DFT results

When a complex of a Si dopant on a Hf site and a W dopant on a Hf site in monoclinic HfO₂ (space group P2₁/c) (charge +2, atom: W with 7 O at 1.87 to 2.22 Å, part of the defect) is calculated with r2SCAN, the ground-state partial charge on tungsten from Bader analysis is 3.06 e. We ran r²SCAN on r²SCAN+rVV10 geometries on a W atom (in ClW; bonded to Cl, and to 4 Ta of the surface) of reacted WCl5 (split into ClW (on Ta) and 4 × Cl (on Ta)) on Ta(110) (clean surface) (at a coverage of 0.81/nm²) (remark: other products may be lower) and found that its Bader effective charge of tungsten in the ground state is -0.06 e, its Bader charge of W with the core hole (hole charge included) is -0.50 e and its increase in the adsorbate's Bader electron population with the core hole (an overestimate of the charge transfer) is 1.38. We ran r²SCAN on r²SCAN+rVV10 geometries on a W atom (bonded to O and 4 Cl, and to N of the surface) of intact adsorbed WOCl4 on bare TiN (100) substrate (at a coverage of 0.86/nm²) and found that its Bader effective charge of tungsten in the ground state is 2.12 e, its Bader charge of W with the core hole (hole charge included) is 1.70 e and its increase in the adsorbate's Bader electron population with the core hole (an overestimate of the charge transfer) is 1.20. We ran r²SCAN on r²SCAN+rVV10 geometries on a W atom (in C10H24N3W; bonded to 3 N, and to Mo of the surface) of reacted W(NtBu)2(NMe2)2 (split into C10H24N3W (on Mo) and C2H6N (on Mo)) on Mo(110) (clean surface) (at a coverage of 0.65/nm²) (remark: other products may be lower) and found that its Bader effective charge of tungsten in the ground state is 1.44 e, its Bader charge of W with the core hole (hole charge included) is 1.02 e and its increase in the adsorbate's Bader electron population with the core hole (an overestimate of the charge transfer) is 1.14. When an extra W atom in borosilicate glass with four B to 15 Si (charge 0, mean over cells' lowest sites) is calculated with r2SCAN (remark: the glass is a bond-switching model), the electrons lost by W according to Bader charge analysis is 1.42 e and the total spin magnetic moment is 1 μB. When a surface W atom (bonded to O and 10 W, and to N of the adsorbate; 1.1 Å below the adsorbate-free surface's top heavy atom; one of 2 alike) beside the adsorbed product of the step N2H4 → NHNH2* + H* (N2H4 dissociates at a bond to H) on W(110), with half a layer of O in threefold hollows (2×1) (coverage 0.88 per nm²) is calculated with r²SCAN on r²SCAN+rVV10 geometries (remark: the product may have lower forms), the Bader effective charge of tungsten in the ground state is 0.53 e and the Bader charge of W with the core hole (hole charge included) is -0.02 e.